First-principles data

Compound; Case; Method; Remark; Shortest bond length Ti-Cl [Å]; Longest bond length Ti-Cl [Å]; Shortest bond length Ti-O (to the surface) [Å]; Longest bond length Ti-O (to the surface) [Å]; Height above the adsorbate-free surface's top heavy atom [Å]
clean (-111)-oriented monoclinic HfO2 surface; "Ti atom (in Cl3Ti; bonded to 3 Cl, and to 2 O of the surface) of the adsorbed product of the step TiCl3* → TiCl2* + Cl* (earlier: TiCl4 dissociates at its bond to Cl), at a coverage of 0.76/nm²"; r²SCAN+rVV10; the product may have lower forms; 2.21; 2.98; 1.78; 1.80; 1.2